DFT results

Crystal & Symmetry & Functional & Remark & Magnetic moment per atom [μ_B/atom] \\
\hline
LiRh & P-6m2 & r2SCAN & the magnetic order is undecided & 0.00 \\
ThCoSn & P-62m & r²SCAN+rVV10 & - & 0.00 \\
BaPt intermetallic & P6$_3$/mmc, hexagonal & r2SCAN & - & 0.00 \\
SrSc2Se4 & Pnma & r²SCAN+rVV10 & - & 0.00 \\
lithium palladium chloride Li$_2$PdCl$_6$ & P$\bar{1}$, triclinic & HSE06+D3 & - & 0.00 \\
gallium hafnium iodide Ga$_2$HfI$_6$ & P2$_1$/c, monoclinic & r²SCAN+rVV10 & - & 0.00 \\
Ca$_2$PI & R$\bar{3}$m, rhombohedral & r²SCAN+rVV10 & - & 0.00 \\
LaYNi$_4$ intermetallic & F$\bar{4}$3m, cubic & r²SCAN+rVV10 & - & 0.00 \\
NaBaPO4 & P3m1 & r2SCAN & - & 0.00 \\
cesium iridium silicide CsIr$_2$Si$_2$ & I4/mmm, tetragonal & r²SCAN+rVV10 & - & 0.00 \\
praseodymium osmium boride PrOs$_2$B$_2$ & Fddd, orthorhombic & r2SCAN & 4f moments left out & 0.00 \\
rock-salt LaSb & Fm-3m & r²SCAN+rVV10 & - & 0.00 \\
Ce$_2$PON & P3m1, trigonal & r2SCAN & - & 0.00 \\
Pt$_2$TiSn intermetallic & Fm$\bar{3}$m, cubic & r²SCAN+rVV10 & - & 0.00 \\
Ca$_2$Pt$_3$Ga intermetallic & R$\bar{3}$m, rhombohedral & r2SCAN & - & 0.00 \\
TiBrCl & P-3m1 & r²SCAN+rVV10 & - & 0.00 \\